Simulation summary

With r2SCAN+rVV10, we obtain for a slab model of the tetragonal HfO2 (101) surface (P42/nmc, free-standing, 6 cation layers) (indexed on a 3.6 × 3.6 × 5.2 Å cell, 1×2 cell, bare, doped with 2 Y for Hf and 1 O vacancy per 89 Å² cell, dopants in the second cation layer) (remark: not checked against measurements; the doped film is only metastable; the k-mesh can miss a band edge) an ionization energy of the surface near the dopants of 6.90 eV, an IP (far surface) of 7.26 eV, a surface electron affinity on the side of the slab closer to the dopants of 2.13 eV, a χ (surface far from the dopants) of 2.49 eV and a computed Eg (counting any surface states) of 4.77 eV.
With one-shot HSE06 on r2SCAN+rVV10 orbitals and geometries, we obtain for a free-standing (011) film of 8 cation layers cut from monoclinic (P21/c) HfO2 (bare) (remark: not checked against measurements; the k-mesh can miss a band edge) an average ionization potential of the two surfaces of 7.11 eV, an electron affinity averaged over both surfaces of 1.60 eV and a computed Eg (counting any surface states) of 5.50 eV.
Calculations on an m-ZrO2 (111) slab in vacuum (P21/c, 5 cation layers) (with 1 H2O taken up on each face per 49 Å² cell) with r2SCAN+rVV10 (remark: the same calculation in HSE06 missed its lab check; sensitive to the arrangement of H; the k-mesh can miss a band edge) yield an ionisation energy from the bulk band edge (mean of both faces) of 7.06 eV.
Calculations on a slab model of the tetragonal Hf0.5Zr0.5O2 (101) surface (P42/nmc, free-standing, 2 cation layers) (indexed on a 3.6 × 3.6 × 5.2 Å cell, Hf and Zr in alternate planes, bare) with HSE06 on r2SCAN+rVV10 geometries (remark: this method missed its lab check; the k-mesh can miss a band edge) yield an ionisation energy from the bulk band edge (face with the higher vacuum level) of 8.37 eV and an ionisation energy from the bulk band edge (face with the lower vacuum level) of 8.34 eV.
With r2SCAN+rVV10, we obtain for a freestanding (11-20)-oriented α-Ga2O3 (corundum structure, R-3c) film 3 cation layers thick (indexed on a 5.0 × 5.0 × 13.4 Å cell, bare) (remark: not checked against measurements; it may have no barrier to the lower form; only metastable; the k-mesh can miss a band edge) an average ionization potential of the two surfaces of 7.41 eV, an electron affinity averaged over both surfaces of 5.29 eV and a computed Eg (counting any surface states) of 2.12 eV.
With one-shot HSE06 on r2SCAN+rVV10 orbitals and geometries, we obtain for c-CeO2(110) (fluorite, Fm-3m, free-standing slab, 7 cation layers) (bare) (remark: not checked against measurements; the k-mesh can miss a band edge) an average ionization potential of the two surfaces of 5.65 eV.
Calculations on an unsupported (101) slab of rutile TiO2 (space group P42/mnm) containing 6 cation layers (2×1 cell, with 2 HCl taken up on each face per 50 Å² cell) with r2SCAN+rVV10 (remark: the same calculation in HSE06 missed its lab check; sensitive to the arrangement of H; the k-mesh can miss a band edge) yield an ionisation energy from the bulk band edge (mean of both faces) of 8.02 eV.
With r2SCAN+rVV10, we obtain for free-standing wz-ZnO(11-20) (bulk space group P6_3mc, thickness of 10 cation layers) (with 1 HF taken up on each face per 29 Å² cell) (remark: the same calculation in HSE06 missed its lab check; sensitive to the arrangement of H; the k-mesh can miss a band edge) an ionisation energy from the bulk band edge (mean of both faces) of 7.12 eV.
Calculations on a polar o-phase (Pca21) HfO2 (001) film with 6 layers of metal ions and vacuum on both sides (polar axis c, 1×2 cell, with 2 × (OH⁻ added on the positive face and H⁺ added on the negative face), doped with 2 La for Hf and 1 O vacancy per 52 Å² cell, dopants in the outermost cation layer at the polarization's positive face) with r2SCAN+rVV10 (remark: not checked against measurements; sensitive to the arrangement of H; the k-mesh can miss a band edge) yield an ionisation potential at the positive polar surface of 6.10 eV, an IE of the P⁻ face of 5.37 eV, an electron affinity E_vac − EC on the side with positive bound polarization charge of 2.38 eV, an E_vac − E_CBM at the negative polar face of 1.65 eV and a computed Eg (counting any surface states) of 3.72 eV.
Calculations on a free-standing (100) film of 4 cation layers cut from rutile (P42/mnm) GeO2 (bare) with one-shot HSE06 on r2SCAN+rVV10 orbitals and geometries (remark: not checked against measurements; the k-mesh can miss a band edge) yield an average ionization potential of the two surfaces of 9.76 eV, an electron affinity averaged over both surfaces of 5.60 eV and a computed Eg (counting any surface states) of 4.16 eV.
With one-shot HSE06 on r2SCAN+rVV10 orbitals and geometries, we obtain for free-standing wz-AlN(10-10) (bulk space group P6_3mc, thickness of 6 cation layers) (2×1 cell, with 1 NH3 taken up on each face per 31 Å² cell) (remark: not checked against measurements; sensitive to the arrangement of H; the k-mesh can miss a band edge) an average ionization potential of the two surfaces of 4.77 eV, an electron affinity averaged over both surfaces of 1.04 eV and a computed Eg (counting any surface states) of 3.73 eV.
Calculations on an m-ZrO2 (-111) slab in vacuum (P21/c, 6 cation layers) (bare, doped with 1 Al for Zr and 1 interstitial H per 44 Å² cell, dopants in the second cation layer) with r2SCAN+rVV10 (remark: not checked against measurements; the k-mesh can miss a band edge) yield an ionization energy of the surface near the dopants of 6.88 eV, an IP (far surface) of 6.72 eV, a surface electron affinity on the side of the slab closer to the dopants of 3.08 eV, a χ (surface far from the dopants) of 2.92 eV and a computed Eg (counting any surface states) of 3.80 eV.